reduced-density amorphous InGaZnO4 (ρ = 5.53 g cm⁻³), Ga atom (neighbours O at 1.84, 1.86 and 1.89 Å; H at 1.65 Å; nearest metal Zn at 2.86 Å; 1.65 Å from the defect) at an O vacancy holding two H (charge 0; as two H on metals; the missing O was bonded to 1 In and 2 Ga; nearest metals Ga at 1.6 Å, In at 2.2 Å, Ga at 2.5 Å, Zn at 2.9 Å and Ga at 3.6 Å) | r2SCAN (remark: not checked against measurements; a learned potential made the glass; with the core hole its sign may differ) | initial-state gallium 1s core-electron binding energy minus its mean value in the film without defects 0.17 eV | initial-state Ga 1s core-level shift (CLS) from the same atom's binding energy in the pristine structure 0.09 eV